Simulation summary

Calculations on rock-salt RbCl with LAK yield a formation energy of -2.30 eV atom⁻¹. In the lab, RbCl (Fm-3m) shows a formation enthalpy of -2.25 eV/atom (298 K).
With DFT-PBEsol, we obtain for B12PbGe [P4/mmm] (remark: doubtful: it includes the strain energy of another functional's geometry) a formation energy of 0.24 eV atom⁻¹.
With DFT-PBE, we obtain for Sc5In2N7 [C2/m] (remark: doubtful: it includes the strain energy of another functional's geometry) a formation energy of -1.25 eV atom⁻¹.
Calculations on Hf3CN2 [C2/m] (C2/m order with 44% unlike pairs) with DFT-r2SCAN yield a formation energy of -1.78 eV atom⁻¹.
Calculations on AsSbSeTe2 [R3m] with PBE+D3(BJ) yield a formation energy of -0.12 eV atom⁻¹.
With MACE-MPA-0 (machine-learned potential), we obtain for CdZnSe2 [P3m1] a formation energy of -0.66 eV atom⁻¹.
Calculations on PbMgSe2 [P3m1] with DFT-PBE (remark: doubtful: it includes the strain energy of another functional's geometry) yield a formation energy of -0.78 eV atom⁻¹.
Calculations on Sc2In3B3N8 [Pm] with MACE-MPA-0 (machine-learned potential) yield a formation energy of -0.44 eV atom⁻¹.
Calculations on LuYAl2O6 [Fm-3m] with DFT-PBEsol yield a formation energy of -3.31 eV atom⁻¹.
With DFT-r2SCAN, we obtain for PtCo2NiSi8 [C2/m] a formation energy of -0.43 eV atom⁻¹.
With DFT-r2SCAN, we obtain for Cu2ZnTiSe4 [I-42m] a formation energy of -0.72 eV atom⁻¹.
With SCAN, we obtain for TaCrN2 [Imm2] (remark: doubtful: it includes the strain energy of another functional's geometry) a formation energy of -0.91 eV atom⁻¹.
With MS2, we obtain for Ga3PAsSb [P3m1] (remark: doubtful: it includes the strain energy of another functional's geometry) a formation energy of -0.23 eV atom⁻¹.
Calculations on AgTaO3 [Cmcm] with r²SCAN+rVV10 yield a formation energy of -2.07 eV atom⁻¹.
Calculations on IrAg [Cmmm] with LAK (remark: doubtful: it includes the strain energy of another functional's geometry) yield a formation energy of 0.46 eV atom⁻¹.
Calculations on In4Al2Sb3As3 [Pmm2] with PET-OMAD-S (machine-learned potential) yield a formation energy of -0.15 eV atom⁻¹.
With PBE+D3(BJ), we obtain for NbWS2Se2 [P3m1] a formation energy of -0.88 eV atom⁻¹.
With DFT-PBE, we obtain for Ta3Ru3P2 [Pm] (remark: doubtful: it includes the strain energy of another functional's geometry) a formation energy of -0.32 eV atom⁻¹.
With MACE-MPA-0 (machine-learned potential), we obtain for SbAgO3 [Fd-3m] a formation energy of -1.18 eV atom⁻¹.
Calculations on BaNi2Ga9 [P6/mmm] with DFT-PBE yield a formation energy of -0.33 eV atom⁻¹.
With PET-OMAD-S (machine-learned potential), we obtain for Ti4HfCN4 [R3m] a formation energy of -1.76 eV atom⁻¹.
With DFT-PBE, we obtain for Ta2NS [Amm2] a formation energy of -0.71 eV atom⁻¹.
Calculations on Ti3ZrNb2N6 [P3m1] with PET-OMat-S (machine-learned potential) yield a formation energy of -1.48 eV atom⁻¹.
Calculations on Ag2CuSn [Pmm2] with DFT (LDA) yield a formation energy of 0.05 eV atom⁻¹.
With DFT-PBEsol, we obtain for Cu2AuGa [Fm-3m] a formation energy of -0.09 eV atom⁻¹.
Calculations on PbZnS2 [P63mc] with DFT-PBE (remark: doubtful: it includes the strain energy of another functional's geometry) yield a formation energy of -0.57 eV atom⁻¹.
With PBE+U, we obtain for BaCrNO5 [Cm] a formation energy of -1.90 eV atom⁻¹.
Calculations on Co4InGe [P-6m2] with PW91 (remark: doubtful: it includes the strain energy of another functional's geometry) yield a formation energy of 0.18 eV atom⁻¹.
With DFT-r2SCAN, we obtain for AuAg9InBi [Pm] (remark: doubtful: it includes the strain energy of another functional's geometry) a formation energy of 0.01 eV atom⁻¹.
With LAK, we obtain for ZnIn2S4 [Aem2] (remark: doubtful: it includes the strain energy of another functional's geometry) a formation energy of -0.94 eV atom⁻¹.
Calculations on TiPdTe4 [P2/m] with DFT (LDA) (remark: doubtful: it includes the strain energy of another functional's geometry) yield a formation energy of -0.39 eV atom⁻¹.
With DFT-PBE, we obtain for HfTaN2 [P-3m1] a formation energy of -1.05 eV atom⁻¹.